Relaxed structures from a DFT study of C on O's site in a stack of amorphous Al2O3 between Ru(0001) electrodes

They can include metastable forms and reference structures, such as a clean host or a free molecule. Learned potentials proposed many of the starting structures, and made any amorphous part.

A periodic cell (Al56CO83Ru75, net moment 1 μB), relaxed in r2SCAN:
215
Lattice="9.7515 0 0 0.3751 9.7442 0 0.039 -0.5959 27.3026" pbc="T T T"
Ru 3.344 0.402 0.022
Ru 8.579 1.69 0.008
Ru 1.447 2.349 0.032
Ru 4.021 2.948 0.021
Ru 9.355 4.251 0.011
Ru 2.148 4.974 0.044
Ru 4.774 5.518 -0.002
Ru 0.336 6.826 0.021
Ru 5.521 8.209 0.023
Ru 5.964 1.015 0.058
Ru 8.186 3.193 2.045
Ru 6.325 5.152 2.03
Ru 7.073 7.747 2.039
Ru 2.56 9.049 2.037
Ru 7.455 0.591 2.073
Ru 0.314 1.234 2.053
Ru 2.944 1.904 2.113
Ru 5.56 2.568 2.086
Ru 1.04 3.834 2.126
Ru 3.688 4.487 2.092
Ru 8.949 5.8 2.075
Ru 1.817 6.462 2.066
Ru 4.429 7.08 2.054
Ru 9.703 8.388 2.056
Ru 5.189 9.683 2.063
Ru 3.308 0.385 4.214
Ru 5.946 1.042 4.217
Ru 8.575 1.686 4.208
Ru 1.448 2.322 4.243
Ru 4.07 2.985 4.22
Ru 6.696 3.637 4.201
Ru 9.305 4.287 4.22
Ru 2.19 4.932 4.22
Ru 4.825 5.593 4.204
Ru 7.438 6.238 4.218
Ru 0.3 6.888 4.214
Ru 2.95 7.548 4.192
Ru 5.568 8.178 4.207
Ru 8.201 8.833 4.21
Ru 1.068 9.482 4.225
Ru 4.804 -0.046 6.324
Ru 5.585 2.544 6.341
Ru 6.313 5.143 6.327
Ru 1.799 6.463 6.325
Ru 7.431 0.617 6.362
Ru 0.303 1.252 6.385
Ru 2.935 1.894 6.406
Ru 8.204 3.199 6.371
Ru 1.048 3.851 6.385
Ru 3.685 4.51 6.354
Ru 8.944 5.795 6.364
Ru 4.436 7.092 6.369
Ru 7.054 7.735 6.389
Ru 9.693 8.394 6.376
Ru 2.554 9.057 6.381
Ru 5.877 0.994 8.416
Ru 8.564 1.629 8.442
Ru 4.072 3.018 8.395
Ru 6.663 3.642 8.374
Ru 2.212 4.959 8.409
Ru 4.815 5.615 8.404
Ru 7.449 6.254 8.424
Ru 0.307 6.881 8.438
Ru 2.898 7.493 8.403
Ru 5.529 8.199 8.445
Ru 8.202 8.811 8.409
Ru 1.092 9.469 8.42
Ru 3.308 0.365 8.453
Ru 1.461 2.324 8.466
Ru 9.326 4.324 8.464
O 4.729 -0.04 9.966
O 6.229 3.509 10.234
O 8.627 1.181 10.484
Al 2.678 4.012 10.675
Al 7.795 7.256 10.846
O 1.553 2.514 11.037
Al 9.519 2.532 11.141
O 8.901 4.232 11.077
O 7.235 8.843 11.334
Al 7.062 4.483 11.383
O 6.548 6.179 11.641
Al 5.181 -0.024 11.734
O 4 3.693 11.861
O 1.85 5.084 11.896
Al 7.845 0.517 11.974
O 9.063 6.821 12.146
Al 9.891 5.265 12.188
O 6.291 1.262 12.328
O 3.915 1.125 12.529
Al 2.315 1.822 12.5
O 9.095 2.016 12.792
Al 5.262 2.67 12.802
O 6.842 3.67 12.899
O 4.894 8.519 12.893
Al 5.663 6.906 13.048
Al 3.091 4.635 13.22
O 1.572 0.443 13.265
O 8.995 9.284 13.262
O 4.279 5.958 13.468
O 2.366 3.012 13.75
O 9.462 4.537 13.758
Al 8.734 7.634 13.764
Al 3.183 -0.281 13.894
Al 9.673 0.722 14.08
Al 8.153 3.23 14.1
O 7.028 7.272 14.214
O 4.822 3.24 14.458
O 2.285 5.306 14.689
O 2.917 8.092 14.803
O 9.936 7.032 14.936
O 8.351 1.663 15.052
Al 0.595 5.298 15.096
Al 3.564 6.471 15.203
Al 3.209 2.604 15.305
O 3.605 0.782 15.365
O 7.43 4.162 15.474
O 0.439 -0.095 15.575
Al 5.608 4.264 15.783
O 5.252 6.072 15.79
Al 6.587 7.412 16.004
Al 1.411 8.006 15.979
O 1.552 2.359 16.21
O 7.839 8.748 16.391
Al 7.584 0.803 16.471
O 9.945 4.626 16.654
O 2.569 6.752 16.763
Al 0.783 0.993 16.918
O 6.065 1.51 16.91
C 3.702 3.645 16.941
Al 3.836 0.188 17.045
O 5.222 8.442 17.013
Al 8.125 4.608 17.115
O 7.604 6.393 17.23
Al 1.694 3.71 17.424
O 6.298 4.149 17.57
O 0.476 7.991 17.627
O 2.05 -0.096 17.659
O 8.924 1.181 17.697
Al 5.144 2.64 17.896
Al 8.527 7.748 17.972
Al 2.95 6.234 18.367
O 4.065 1.292 18.486
O 4.702 6.288 18.645
Al 5.623 7.826 18.623
O 0.997 2.591 18.845
O 8.55 3.988 18.807
O 2.007 4.881 18.873
Al 1.51 8.677 18.895
Al 5.712 4.943 19.021
O 7.25 8.525 18.971
Al 8.898 2.158 19.242
O 2.62 7.495 19.567
O 5.185 3.422 19.717
O 7.182 1.533 19.765
O 9.043 6.791 19.777
O 5.034 8.797 19.931
Al 3.52 1.407 20.146
Al 1.49 3.76 20.092
O 10.131 9.186 20.135
Al 6.303 -0.016 20.2
Al 8.514 5.127 20.23
O 6.685 5.785 20.194
O 2.393 0.165 20.677
Al 6.333 2.685 20.826
Al 3.602 8.211 20.89
O 2.756 2.869 20.985
Al 8.994 8.051 21.039
O 5.021 1.149 21.145
O 9.531 1.873 21.09
O 7.75 3.789 21.184
O 0.466 4.691 21.21
Al 0.781 0.412 21.536
O 7.698 9.216 21.576
Al 6.335 6.211 21.867
O 4.907 7.247 21.94
O 7.998 6.711 22.319
Al 8.458 2.626 22.356
O 2.614 7.926 22.382
O 6.522 2.379 22.601
O 9.954 8.795 22.578
Al 2.68 2.755 22.747
Al 5.085 0.953 22.957
O 1.662 1.348 23.022
Al 0.594 4.797 22.964
O 5.957 5.057 23.16
Al 7.985 -0.185 23.289
O 4.224 2.44 23.486
O 2.187 4.258 23.515
Al 4.125 7.728 23.486
O 3.803 -0.201 23.631
O 9.109 3.766 23.611
O 8.668 1.381 23.702
Al 1.448 7.782 23.689
O 0.432 6.33 23.801
O 6.303 0.181 23.89
Al 5.679 3.424 23.857
Al 8.483 6.679 24.027
Al 2.327 0.459 24.408
O 2.977 6.785 24.544
O 5.58 7.444 24.571
O 8.298 8.301 24.654
Al 5.931 5.761 24.876
Al 8.551 2.654 24.989
Al 2.881 5.08 25.02
O 1.56 9.003 24.968
O 4.63 4.576 25.126
O 6.804 3.03 25.158
O 7.643 5.709 25.182
Al 6.601 8.791 25.195
O 2.864 1.339 25.829
Ru 1.118 8.867 27.209
Ru 6.725 3.015 27.267
Ru 7.541 5.657 27.293
Ru 2.99 6.946 27.265
Ru 8.268 8.273 27.281

A periodic cell (Al56CO83Ru75), relaxed in r2SCAN:
215
Lattice="9.7515 0 0 0.3751 9.7442 0 0.039 -0.5959 27.3026" pbc="T T T"
Ru 8.631 1.653 0.033
Ru 9.403 4.211 0.033
Ru 4.829 5.482 0.036
Ru 7.54 6.212 0.024
Ru 3.004 7.498 0.028
Ru 3.394 0.355 0.053
Ru 6.002 0.971 0.08
Ru 1.491 2.31 0.061
Ru 4.068 2.908 0.052
Ru 2.194 4.939 0.091
Ru 0.388 6.786 0.053
Ru 5.567 8.161 0.061
Ru 7.5 0.552 2.098
Ru 0.36 1.195 2.081
Ru 2.989 1.869 2.143
Ru 5.606 2.527 2.109
Ru 8.23 3.152 2.07
Ru 3.733 4.446 2.129
Ru 6.372 5.112 2.063
Ru 8.994 5.759 2.102
Ru 1.862 6.422 2.107
Ru 4.479 7.043 2.098
Ru 7.12 7.711 2.073
Ru 9.744 8.351 2.079
Ru 2.606 9.014 2.076
Ru 5.236 9.646 2.097
Ru 1.082 3.794 2.155
Ru 3.352 0.352 4.245
Ru 5.99 1.006 4.242
Ru 8.619 1.648 4.228
Ru 4.113 2.948 4.25
Ru 6.74 3.596 4.228
Ru 9.347 4.251 4.24
Ru 4.868 5.555 4.239
Ru 7.484 6.206 4.24
Ru 0.345 6.852 4.239
Ru 3 7.511 4.227
Ru 5.613 8.14 4.242
Ru 8.245 8.798 4.234
Ru 1.496 2.283 4.27
Ru 2.242 4.895 4.255
Ru 1.115 9.442 4.251
Ru 4.846 -0.079 6.352
Ru 7.473 0.584 6.38
Ru 0.347 1.217 6.408
Ru 2.974 1.867 6.446
Ru 5.627 2.496 6.37
Ru 8.256 3.163 6.383
Ru 1.091 3.815 6.408
Ru 3.738 4.473 6.386
Ru 6.368 5.114 6.352
Ru 8.989 5.762 6.365
Ru 1.848 6.434 6.353
Ru 4.48 7.055 6.419
Ru 7.096 7.707 6.413
Ru 9.737 8.364 6.387
Ru 2.603 9.022 6.408
Ru 5.921 0.949 8.441
Ru 4.148 2.997 8.443
Ru 6.697 3.625 8.383
Ru 2.23 4.93 8.423
Ru 7.5 6.244 8.448
Ru 2.935 7.476 8.433
Ru 8.252 8.788 8.421
Ru 1.136 9.427 8.44
Ru 3.337 0.337 8.484
Ru 8.594 1.615 8.459
Ru 1.472 2.298 8.488
Ru 9.377 4.292 8.465
Ru 4.906 5.529 8.456
Ru 0.359 6.85 8.451
Ru 5.576 8.182 8.48
O 4.701 -0.026 10.017
O 5.751 3.9 10.135
O 8.524 1.224 10.512
Al 2.484 4.112 10.684
Al 7.625 7.339 10.805
O 1.399 2.621 11.078
Al 9.369 2.625 11.103
O 8.672 4.303 11.104
Al 6.818 4.59 11.321
O 7.147 8.904 11.443
O 6.404 6.28 11.688
Al 5.109 -0.002 11.768
Al 7.739 0.612 11.982
O 3.71 3.624 11.969
O 1.663 5.164 11.985
Al 9.684 5.363 12.133
O 8.966 6.954 12.076
O 6.176 1.341 12.339
Al 2.273 2.005 12.498
O 3.817 1.168 12.624
O 8.915 2.184 12.788
Al 5.104 2.68 12.864
O 6.61 3.771 12.864
O 4.762 8.562 12.922
Al 5.527 6.953 13.101
O 1.473 0.619 13.243
O 8.567 -0.271 13.297
Al 2.881 4.695 13.26
O 4.139 5.925 13.493
Al 8.661 7.802 13.636
Al 3.058 -0.167 13.847
O 9.24 4.714 13.76
O 2.127 3.107 13.867
Al 9.625 0.936 14.053
Al 7.961 3.383 14.052
O 6.982 7.489 14.1
O 4.704 3.151 14.553
O 2.756 8.155 14.646
O 2.13 5.411 14.822
O 9.839 7.195 14.86
Al 0.406 5.471 15.038
O 8.443 1.954 15.12
Al 3.487 6.602 15.246
O 3.425 0.865 15.423
Al 3.041 2.712 15.354
O 7.122 4.323 15.445
O 0.408 0.089 15.581
Al 5.247 4.537 15.632
O 5.25 6.428 15.601
Al 6.497 7.729 15.818
Al 1.341 8.15 15.866
C 3.078 4.642 16.18
O 7.829 9.015 16.222
Al 7.724 1.017 16.462
O 1.655 2.421 16.584
O 9.762 4.804 16.61
Al 7.988 4.968 16.828
O 2.594 7.174 16.789
O 6.208 1.579 16.924
O 7.526 6.677 16.929
Al 0.786 1.006 17.021
O 5.226 8.643 16.961
Al 3.657 0.218 17.068
Al 1.459 3.961 17.437
O 5.235 4.069 17.36
O 0.388 8.018 17.529
Al 8.43 8.047 17.619
O 1.983 -0.065 17.79
O 8.977 1.185 17.828
Al 5.374 2.473 18.056
Al 3.175 6.122 18.074
O 3.995 1.421 18.417
O 7.615 4.492 18.446
O 4.921 6.308 18.509
Al 5.654 7.887 18.499
O 2.388 4.727 18.828
Al 1.52 8.422 18.837
Al 5.857 4.87 18.907
O 7.31 8.429 18.917
O 0.541 3.121 18.966
O 2.767 7.34 19.441
Al 8.925 2.005 19.516
O 7.183 1.344 19.724
O 5.382 3.312 19.679
O 5.083 8.829 19.838
Al 8.278 5.07 20.041
O 9.158 6.528 19.953
Al 6.382 -0.178 20.242
Al 3.634 1.308 20.167
Al 1.65 3.851 20.159
O 0.535 8.886 20.202
O 6.578 5.569 20.418
O 2.515 0.079 20.663
O 8.17 3.408 20.706
Al 6.454 2.551 20.815
Al 3.642 8.121 20.809
O 2.849 2.76 20.941
Al 9.09 7.828 21.135
O 5.138 1.077 21.199
O 9.633 1.521 21.154
O 0.836 4.598 21.451
Al 0.945 0.115 21.607
O 7.788 9.062 21.565
O 4.926 7.293 21.891
Al 6.333 6.23 21.993
Al 8.655 2.495 22.345
O 2.603 7.973 22.337
O 8.009 6.66 22.429
O 6.778 2.558 22.527
Al 2.737 2.69 22.741
O 9.981 8.637 22.658
Al 5.021 0.821 22.996
O 1.759 1.249 23.029
Al 0.712 4.702 23.145
O 5.938 5.052 23.218
Al 8.041 -0.282 23.303
O 4.35 2.402 23.399
Al 4.148 7.691 23.457
O 9.153 3.669 23.609
O 3.811 -0.268 23.717
O 8.741 1.274 23.72
O 2.266 4.083 23.709
Al 1.511 7.665 23.728
O 6.348 0.159 23.832
Al 5.788 3.39 23.846
O 0.465 6.244 23.94
Al 8.517 6.63 24.121
O 3.032 6.664 24.408
Al 2.325 0.402 24.48
O 5.641 7.417 24.476
O 8.299 8.266 24.717
Al 8.584 2.55 25.004
Al 5.933 5.754 24.952
O 1.613 8.894 25
Al 2.98 5.017 25.095
O 6.849 2.922 25.166
O 4.704 4.488 25.185
O 7.652 5.629 25.221
Al 6.59 8.783 25.193
O 2.902 1.319 25.845
Ru 1.167 8.814 27.25
Ru 6.769 2.965 27.29
Ru 8.308 8.232 27.298

A periodic cell (Al56CO83Ru75), relaxed in r2SCAN:
215
Lattice="9.7515 0 0 0.3751 9.7442 0 0.039 -0.5959 27.3026" pbc="T T T"
Ru 8.582 1.679 0.039
Ru 9.354 4.239 0.039
Ru 7.496 6.237 0.035
Ru 2.955 7.525 0.041
Ru 8.223 8.855 0.005
Ru 3.343 0.383 0.06
Ru 5.955 0.997 0.082
Ru 1.445 2.336 0.063
Ru 4.018 2.939 0.056
Ru 2.143 4.97 0.095
Ru 4.779 5.509 0.052
Ru 0.341 6.815 0.062
Ru 5.518 8.191 0.064
Ru 7.448 0.582 2.103
Ru 0.309 1.227 2.087
Ru 2.937 1.899 2.147
Ru 5.556 2.558 2.112
Ru 8.178 3.182 2.076
Ru 3.68 4.477 2.136
Ru 6.324 5.14 2.071
Ru 8.943 5.787 2.113
Ru 1.811 6.453 2.116
Ru 4.428 7.076 2.107
Ru 7.069 7.739 2.081
Ru 9.693 8.382 2.089
Ru 2.555 9.044 2.085
Ru 5.186 9.677 2.102
Ru 1.03 3.823 2.159
Ru 3.298 0.383 4.25
Ru 8.564 1.681 4.238
Ru 6.685 3.629 4.234
Ru 4.816 5.586 4.243
Ru 0.288 6.884 4.247
Ru 2.942 7.546 4.235
Ru 5.56 8.174 4.248
Ru 8.191 8.83 4.243
Ru 5.936 1.04 4.25
Ru 1.442 2.317 4.278
Ru 4.062 2.977 4.255
Ru 9.293 4.279 4.252
Ru 2.183 4.925 4.259
Ru 7.428 6.234 4.253
Ru 1.059 9.476 4.257
Ru 4.789 -0.045 6.361
Ru 7.416 0.615 6.389
Ru 0.291 1.25 6.414
Ru 2.922 1.898 6.447
Ru 5.573 2.54 6.381
Ru 8.188 3.201 6.403
Ru 1.029 3.847 6.415
Ru 3.68 4.504 6.387
Ru 6.305 5.142 6.368
Ru 8.931 5.795 6.381
Ru 1.787 6.467 6.356
Ru 4.425 7.09 6.409
Ru 7.041 7.737 6.424
Ru 9.678 8.395 6.401
Ru 2.543 9.059 6.414
Ru 5.86 0.992 8.449
Ru 4.075 3.021 8.442
Ru 6.637 3.648 8.421
Ru 2.185 4.968 8.425
Ru 4.81 5.612 8.44
Ru 2.88 7.502 8.436
Ru 8.194 8.817 8.434
Ru 1.075 9.464 8.448
Ru 3.29 0.369 8.49
Ru 8.545 1.641 8.463
Ru 1.424 2.329 8.497
Ru 9.315 4.325 8.483
Ru 7.432 6.258 8.466
Ru 0.296 6.883 8.461
Ru 5.513 8.208 8.485
O 4.677 -0.015 10.033
O 6.005 3.558 10.288
O 8.531 1.214 10.51
Al 2.527 4.079 10.656
Al 7.643 7.287 10.833
O 1.433 2.563 11.019
Al 9.404 2.6 11.091
O 8.73 4.28 11.13
Al 6.895 4.541 11.384
O 7.167 8.885 11.392
Al 5.145 -0.029 11.777
O 6.46 6.225 11.758
O 3.763 3.575 11.907
Al 7.761 0.572 11.968
O 1.715 5.086 11.964
Al 9.76 5.329 12.139
O 9.039 6.918 12.058
O 6.216 1.298 12.409
Al 2.286 1.928 12.44
O 3.854 1.145 12.617
O 8.987 2.166 12.79
Al 5.133 2.675 12.816
O 6.656 3.754 12.962
O 4.827 8.554 12.971
O 1.507 0.542 13.201
Al 2.953 4.596 13.245
Al 5.574 6.921 13.194
O 9.012 9.434 13.238
O 4.07 5.969 13.324
Al 8.793 7.763 13.621
Al 3.093 -0.198 13.817
O 2.14 3.006 13.811
O 9.342 4.681 13.774
Al 9.658 0.888 14.035
Al 8.083 3.354 14.043
O 7.114 7.552 14.069
O 4.567 3.365 14.471
O 2.787 8.167 14.681
O 2.279 5.238 14.829
O 9.948 7.121 14.855
Al 0.573 5.397 15.041
O 8.448 1.925 15.111
Al 3.477 6.582 15.068
Al 3.019 2.602 15.315
O 5.308 6.495 15.259
O 3.452 0.832 15.395
O 0.394 -0.013 15.529
O 7.265 4.364 15.454
Al 5.494 4.593 15.468
Al 6.54 7.815 15.745
Al 1.404 8.084 15.91
O 7.755 9.166 16.241
O 1.416 2.432 16.344
Al 7.604 1.172 16.489
O 9.847 4.803 16.646
O 2.653 6.91 16.712
Al 8.087 5.087 16.83
O 7.571 6.78 16.846
Al 0.713 0.961 16.927
O 6.143 1.944 16.861
O 3.476 3.367 16.933
O 5.233 8.616 16.915
Al 3.623 0.148 17.036
C 4.496 4.553 17.151
Al 1.372 3.764 17.516
O 0.406 7.947 17.52
Al 8.453 8.17 17.563
O 1.935 -0.157 17.658
O 8.934 1.158 17.8
Al 4.954 2.663 17.839
Al 3.384 6.041 18.089
O 3.992 1.262 18.404
O 7.53 4.593 18.385
Al 5.741 7.999 18.492
O 2.204 4.808 18.728
O 5.096 6.442 18.662
Al 1.534 8.354 18.837
Al 5.777 4.853 18.894
O 7.383 8.497 18.912
O 0.665 2.912 18.972
O 2.844 7.33 19.398
Al 8.962 1.905 19.54
O 5.333 3.235 19.538
O 7.246 1.31 19.768
O 5.138 8.87 19.863
Al 8.198 5.052 20.02
O 9.098 6.487 19.998
Al 1.695 3.842 20.13
Al 3.686 1.268 20.15
O 0.551 8.827 20.199
Al 6.415 -0.154 20.282
O 6.506 5.341 20.522
O 2.524 0.065 20.611
O 8.256 3.373 20.597
Al 6.466 2.583 20.718
Al 3.682 8.122 20.783
O 2.906 2.758 20.904
O 5.165 1.093 21.213
O 9.653 1.458 21.177
Al 9.079 7.803 21.154
O 0.919 4.562 21.45
Al 0.988 0.058 21.612
O 7.792 9.034 21.593
O 4.925 7.285 21.889
Al 6.311 6.192 22.01
Al 8.665 2.481 22.314
O 2.597 8.026 22.315
O 6.803 2.642 22.446
O 7.977 6.638 22.442
Al 2.75 2.702 22.711
O 9.976 8.616 22.664
Al 5.011 0.825 22.997
O 1.79 1.247 23.006
Al 0.724 4.694 23.135
Al 8.046 -0.282 23.308
O 5.886 5.073 23.267
O 4.363 2.415 23.391
Al 4.147 7.7 23.454
O 9.152 3.67 23.577
O 3.815 -0.263 23.729
O 8.731 1.283 23.713
O 2.266 4.066 23.723
Al 1.508 7.662 23.72
O 6.35 0.185 23.831
Al 5.81 3.392 23.809
O 0.455 6.238 23.924
Al 8.504 6.624 24.126
O 3.016 6.657 24.361
Al 2.32 0.412 24.476
O 5.617 7.43 24.507
O 8.282 8.267 24.715
Al 8.578 2.568 24.985
Al 5.907 5.76 24.983
O 1.611 8.897 24.989
O 6.843 2.934 25.148
Al 2.962 5.025 25.096
O 4.676 4.501 25.233
O 7.633 5.638 25.236
Al 6.579 8.803 25.192
O 2.864 1.338 25.849
Ru 6.73 2.992 27.289
Ru 1.121 8.839 27.255

A periodic cell (Al56CO83Ru75), relaxed in r2SCAN:
215
Lattice="9.7515 0 0 0.3751 9.7442 0 0.039 -0.5959 27.3026" pbc="T T T"
Ru 8.621 1.688 0.037
Ru 9.39 4.248 0.038
Ru 4.815 5.517 0.039
Ru 7.527 6.244 0.028
Ru 2.992 7.532 0.034
Ru 8.258 8.862 -0.002
Ru 3.381 0.39 0.056
Ru 5.989 1.005 0.079
Ru 1.479 2.343 0.061
Ru 4.053 2.943 0.054
Ru 2.18 4.974 0.095
Ru 0.376 6.821 0.058
Ru 5.553 8.196 0.064
Ru 7.486 0.589 2.1
Ru 0.348 1.233 2.085
Ru 2.975 1.907 2.145
Ru 5.593 2.564 2.11
Ru 8.218 3.189 2.074
Ru 3.719 4.483 2.133
Ru 6.359 5.148 2.066
Ru 8.981 5.796 2.106
Ru 1.849 6.46 2.112
Ru 4.465 7.08 2.102
Ru 7.107 7.747 2.076
Ru 9.731 8.389 2.082
Ru 2.593 9.05 2.079
Ru 5.224 9.684 2.098
Ru 1.068 3.83 2.157
Ru 3.339 0.392 4.246
Ru 5.977 1.047 4.245
Ru 8.606 1.688 4.231
Ru 6.726 3.636 4.23
Ru 9.335 4.289 4.247
Ru 4.855 5.593 4.239
Ru 7.47 6.244 4.246
Ru 0.331 6.892 4.242
Ru 2.983 7.553 4.231
Ru 5.599 8.182 4.242
Ru 8.233 8.838 4.237
Ru 1.484 2.324 4.276
Ru 4.101 2.986 4.253
Ru 2.226 4.933 4.258
Ru 1.1 9.483 4.253
Ru 4.831 -0.037 6.355
Ru 7.46 0.624 6.384
Ru 0.334 1.259 6.41
Ru 5.613 2.545 6.373
Ru 8.237 3.207 6.391
Ru 1.076 3.856 6.414
Ru 3.722 4.511 6.39
Ru 6.35 5.152 6.356
Ru 8.977 5.804 6.374
Ru 1.832 6.474 6.356
Ru 4.466 7.098 6.408
Ru 7.084 7.748 6.415
Ru 9.723 8.403 6.394
Ru 2.587 9.067 6.41
Ru 2.964 1.912 6.451
Ru 5.905 0.997 8.442
Ru 6.682 3.664 8.396
Ru 2.227 4.973 8.433
Ru 4.864 5.616 8.436
Ru 7.48 6.27 8.45
Ru 2.923 7.514 8.434
Ru 8.237 8.827 8.426
Ru 1.12 9.473 8.444
Ru 3.326 0.378 8.485
Ru 8.586 1.648 8.461
Ru 1.462 2.337 8.494
Ru 4.139 3.037 8.457
Ru 9.355 4.334 8.476
Ru 0.342 6.891 8.456
Ru 5.557 8.218 8.479
O 4.701 -0.003 10.014
O 5.88 3.634 10.211
O 8.528 1.208 10.51
Al 2.502 4.098 10.683
Al 7.621 7.305 10.806
O 1.412 2.604 11.07
Al 9.383 2.602 11.11
O 8.699 4.282 11.104
Al 6.846 4.535 11.33
O 7.146 8.878 11.427
O 6.399 6.229 11.672
Al 5.112 -0.016 11.768
Al 7.743 0.584 11.978
O 3.727 3.614 11.967
O 1.675 5.147 11.984
Al 9.698 5.341 12.14
O 8.961 6.925 12.079
O 6.189 1.303 12.374
Al 2.279 1.982 12.494
O 3.825 1.149 12.618
O 8.933 2.16 12.792
Al 5.122 2.661 12.86
O 6.629 3.749 12.889
O 4.761 8.536 12.906
Al 5.527 6.926 13.083
O 1.481 0.593 13.236
Al 2.891 4.672 13.261
O 8.95 9.444 13.289
O 4.145 5.905 13.497
Al 8.661 7.776 13.638
Al 3.063 -0.191 13.843
O 9.251 4.689 13.765
O 2.134 3.083 13.861
Al 9.631 0.909 14.047
Al 7.973 3.359 14.064
O 6.977 7.461 14.092
O 4.706 3.132 14.55
O 2.764 8.133 14.647
O 2.135 5.389 14.818
O 9.841 7.172 14.861
Al 0.413 5.45 15.043
O 8.448 1.925 15.121
Al 3.493 6.576 15.247
O 3.428 0.843 15.419
Al 3.045 2.69 15.35
O 7.132 4.295 15.459
O 0.412 0.063 15.576
Al 5.256 4.51 15.635
O 5.253 6.399 15.611
Al 6.496 7.703 15.813
Al 1.346 8.127 15.865
C 3.085 4.614 16.188
O 7.828 8.992 16.212
Al 7.723 0.993 16.458
O 1.652 2.4 16.578
O 9.767 4.786 16.617
Al 7.994 4.951 16.836
O 2.591 7.147 16.788
O 6.205 1.551 16.921
O 7.529 6.659 16.929
Al 0.785 0.984 17.015
O 5.226 8.62 16.958
Al 3.659 0.199 17.065
Al 1.462 3.936 17.438
O 5.236 4.044 17.363
O 0.387 7.999 17.529
Al 8.43 8.031 17.614
O 1.984 -0.087 17.783
O 8.976 1.159 17.826
Al 5.381 2.448 18.059
Al 3.172 6.102 18.075
O 3.996 1.403 18.415
O 7.611 4.477 18.452
O 4.917 6.288 18.509
Al 5.655 7.865 18.496
O 2.377 4.715 18.831
Al 1.519 8.406 18.836
Al 5.851 4.85 18.909
O 7.311 8.414 18.913
O 0.541 3.096 18.967
O 2.765 7.326 19.442
Al 8.924 1.982 19.517
O 7.175 1.332 19.718
O 5.374 3.293 19.682
O 5.085 8.808 19.836
Al 8.268 5.055 20.049
O 9.152 6.511 19.965
Al 6.377 -0.193 20.237
Al 3.63 1.309 20.166
Al 1.639 3.839 20.162
O 0.535 8.869 20.204
O 6.568 5.552 20.423
O 2.513 0.074 20.65
O 8.167 3.39 20.707
Al 6.451 2.536 20.817
Al 3.638 8.117 20.804
O 2.845 2.755 20.944
Al 9.084 7.819 21.136
O 5.132 1.064 21.198
O 9.627 1.501 21.157
O 0.826 4.578 21.459
Al 0.949 0.097 21.609
O 7.782 9.053 21.563
O 4.911 7.285 21.894
Al 6.322 6.224 21.994
Al 8.652 2.484 22.347
O 2.591 7.994 22.335
O 7.995 6.656 22.434
O 6.771 2.55 22.529
Al 2.728 2.689 22.743
O 9.969 8.627 22.661
Al 5.013 0.819 22.996
O 1.754 1.245 23.028
Al 0.701 4.695 23.152
O 5.927 5.049 23.222
Al 8.033 -0.288 23.302
O 4.343 2.401 23.399
Al 4.139 7.697 23.459
O 9.143 3.66 23.615
O 3.804 -0.265 23.725
O 8.732 1.267 23.723
O 2.257 4.079 23.715
Al 1.501 7.665 23.729
O 6.34 0.155 23.829
Al 5.781 3.388 23.846
O 0.455 6.241 23.94
Al 8.507 6.631 24.124
O 3.019 6.665 24.396
Al 2.316 0.405 24.484
O 5.629 7.418 24.479
O 8.289 8.267 24.722
Al 8.571 2.541 25.007
Al 5.922 5.754 24.952
O 1.605 8.896 25.001
Al 2.969 5.023 25.096
O 6.839 2.928 25.169
O 4.691 4.494 25.191
O 7.641 5.634 25.227
Al 6.58 8.785 25.195
O 2.886 1.337 25.844
Ru 6.76 2.999 27.295
Ru 1.154 8.847 27.252
